Calculated properties

Task: estimate the r²SCAN result for ScCoSn in Pnma.
Answer: magnetisation 0.00 T, size of the spin polarisation at Fermi level 0.0 % and lead of parallel spins over the best other order -63.8 meV per magnetic atom

Task: estimate the r2SCAN+U result for La2CoFeO6 in C2/m.
Answer: magnetisation 0.50 T and lead of parallel spins over the best other order 31 meV per magnetic atom